Computed values

| crystal | symmetry | theory | result |
|---|---|---|---|
| C9H7AgBF4N7 | P2_1/m | r²SCAN+rVV10 | Ag 4d PDOS per atom integrated over occupied states 9.9; occupied Ag 4d band centre relative to the VBM -1.97 eV; B 2p PDOS per atom integrated over occupied states 0.8; occupied B 2p band centre relative to the VBM -7.21 eV; C 2p PDOS per atom integrated over occupied states 2.5; occupied C 2p band centre relative to the VBM -6.11 eV |
| AuHoGe | P6_3mc | DFT-r2SCAN | Ge 4p PDOS per atom integrated over occupied states 3.2; band center ε_4p − EF of occupied Ge states -3.76 eV |
| Co3TmB2 | P6/mmm | DFT-r2SCAN | Tm 5d PDOS per atom integrated over occupied states 2.3; band center ε_5d − EF of occupied Tm states -2.92 eV; Co 3d PDOS per atom integrated over occupied states 7.8; band center ε_3d − EF of occupied Co states -2.13 eV; B 2p PDOS per atom integrated over occupied states 2.6; band center ε_2p − EF of occupied B states -4.00 eV |
| AlPdRuSc | P4mm | DFT-r2SCAN | Al 3p PDOS per atom integrated over occupied states 2.1; band center ε_3p − EF of occupied Al states -3.66 eV |
| C14H10O6S | P2_1/m | r²SCAN+rVV10 | S 3p PDOS per atom integrated over occupied states 1.8; occupied S 3p band centre relative to the VBM -6.54 eV |
| Cs4YNp3S8 | R-3m | r²SCAN+rVV10 | Cs 5p PDOS per atom integrated over occupied states 6.0; occupied Cs 5p band centre relative to the VBM -9.82 eV; Y 4d PDOS per atom integrated over occupied states 1.7; Np 6d PDOS per atom integrated over occupied states 1.9; Np 5f PDOS per atom integrated over occupied states 4.2; occupied Np 5f band centre relative to the VBM -0.67 eV |
| Zr2Gd2O7 | C2/m | DFT-r2SCAN | O 2p PDOS per atom integrated over occupied states 4.9; occupied O 2p band centre relative to the VBM -1.55 eV |
| Cu2BSe3 | Cmc2_1 | DFT-r2SCAN | Cu 3d PDOS per atom integrated over occupied states 9.7; band center ε_3d − EF of occupied Cu states -2.24 eV; B 2p PDOS per atom integrated over occupied states 2.3; Se 4p PDOS per atom integrated over occupied states 4.5; band center ε_4p − EF of occupied Se states -3.69 eV |
| InBaGe | P6_3/mmc | DFT-r2SCAN | Ba 5p PDOS per atom integrated over occupied states 6.0; band center ε_5p − EF of occupied Ba states -13.89 eV; In 5s PDOS per atom integrated over occupied states 1.3; band center ε_5s − EF of occupied In states -5.77 eV; In 5p PDOS per atom integrated over occupied states 2.3; band center ε_5p − EF of occupied In states -2.79 eV |
| AmAsO4 | I4_1/a | DFT-r2SCAN | As 4p PDOS per atom integrated over occupied states 1.2; occupied As 4p band centre relative to the VBM -6.37 eV; O 2p PDOS per atom integrated over occupied states 4.9; occupied O 2p band centre relative to the VBM -3.95 eV |
| NpCrBa2O6 | Fm-3m | r²SCAN+U | Ba 5p PDOS per atom integrated over occupied states 5.9; occupied Ba 5p band centre relative to the VBM -11.96 eV; Cr 3d PDOS per atom integrated over occupied states 4.1; occupied Cr 3d band centre relative to the VBM -2.65 eV; Np 6d PDOS per atom integrated over occupied states 1.7; occupied Np 6d band centre relative to the VBM -4.11 eV |
| Ga7Co2Sc3 | P2/m | DFT-r2SCAN | Sc 3d PDOS per atom integrated over occupied states 1.8; band center ε_3d − EF of occupied Sc states -1.84 eV; Co 3d PDOS per atom integrated over occupied states 8.0; band center ε_3d − EF of occupied Co states -1.65 eV; Ga 4s PDOS per atom integrated over occupied states 1.1; band center ε_4s − EF of occupied Ga states -6.55 eV |
| Rh5Ti2P | Pbam | DFT-r2SCAN | Ti 3d PDOS per atom integrated over occupied states 2.7; band center ε_3d − EF of occupied Ti states -3.18 eV; Rh 4d PDOS per atom integrated over occupied states 8.3; band center ε_4d − EF of occupied Rh states -3.28 eV; P 3p PDOS per atom integrated over occupied states 3.5; band center ε_3p − EF of occupied P states -5.80 eV |
| Co2Sc5Ge | I4/mcm | DFT-r2SCAN | Ge 4p PDOS per atom integrated over occupied states 3.6; band center ε_4p − EF of occupied Ge states -2.52 eV |
| Zn3Au6Sr2 | R-3c | DFT-r2SCAN | Au 5d PDOS per atom integrated over occupied states 9.8; band center ε_5d − EF of occupied Au states -4.71 eV; Zn 3d PDOS per atom integrated over occupied states 10; band center ε_3d − EF of occupied Zn states -7.71 eV |
| AgHf10Sb5 | I422 | DFT-r2SCAN | Sb 5p PDOS per atom integrated over occupied states 3.5; band center ε_5p − EF of occupied Sb states -4.15 eV |
| Ga3Rh4Nb | Pmma | DFT-r2SCAN | Ga 4p PDOS per atom integrated over occupied states 2.1; band center ε_4p − EF of occupied Ga states -4.36 eV |
| Sm2CoGa8 | P4/mmm | DFT-r2SCAN | Sm 5d PDOS per atom integrated over occupied states 2.6; band center ε_5d − EF of occupied Sm states -2.80 eV; Co 3d PDOS per atom integrated over occupied states 8.0; band center ε_3d − EF of occupied Co states -1.74 eV; Ga 4s PDOS per atom integrated over occupied states 1.1; band center ε_4s − EF of occupied Ga states -6.28 eV |
| Sn4RhNi3La2 | P-4m2 | DFT-r2SCAN | La 5d PDOS per atom integrated over occupied states 2.2; band center ε_5d − EF of occupied La states -2.39 eV; La 4f PDOS per atom integrated over occupied states 0.2; band center ε_4f − EF of occupied La states -1.64 eV; Ni 3d PDOS per atom integrated over occupied states 8.9; band center ε_3d − EF of occupied Ni states -1.86 eV |
| InAu4P10 | R3m | DFT-r2SCAN | Au 5d PDOS per atom integrated over occupied states 9.6; band center ε_5d − EF of occupied Au states -4.53 eV; In 5s PDOS per atom integrated over occupied states 1.2; band center ε_5s − EF of occupied In states -5.79 eV; In 5p PDOS per atom integrated over occupied states 2.0; band center ε_5p − EF of occupied In states -3.94 eV |
| Ga2Co3Ti | P4/mmm | DFT-r2SCAN | Ga 4p PDOS per atom integrated over occupied states 2.5; band center ε_4p − EF of occupied Ga states -4.43 eV |
| AgNiCo4S8 | F-43m | DFT-r2SCAN | Ag 4d PDOS per atom integrated over occupied states 9.6; band center ε_4d − EF of occupied Ag states -4.54 eV; Ni 3d PDOS per atom integrated over occupied states 8.6; band center ε_3d − EF of occupied Ni states -2.35 eV; Co 3d PDOS per atom integrated over occupied states 7.7; band center ε_3d − EF of occupied Co states -1.93 eV |
| Cu2InAlS4 | I-42m | DFT-r2SCAN | S 3p PDOS per atom integrated over occupied states 4.8; occupied S 3p band centre relative to the VBM -4.21 eV |
| NiFe2MnN | P4/mmm | DFT-r2SCAN | Mn 3d PDOS per atom integrated over occupied states 5.6; band center ε_3d − EF of occupied Mn states -2.78 eV; Fe 3d PDOS per atom integrated over occupied states 6.6; band center ε_3d − EF of occupied Fe states -3.19 eV; Ni 3d PDOS per atom integrated over occupied states 8.8; band center ε_3d − EF of occupied Ni states -2.00 eV |